| compound | symmetry | case | theory | result |
|---|---|---|---|---|
| Ga7AlP8 | F-43m | - | HSE | theoretical electronic band gap 2.3 eV |
| orthorhombic Ca₃Sn₂O₇ | Cmc2₁ | - | r2SCAN0 | theoretical electronic band gap 5.9 eV |
| tetragonal AgZn₂BO₄ | I-4 | - | HSE | theoretical electronic band gap 2.0 eV |
| tetragonal Ba₂SrSc₂O₆ | I4/mmm | V(O)⁰ | r²SCAN | total magnetic moment change ΔM upon vacancy formation 0.00 μ_B |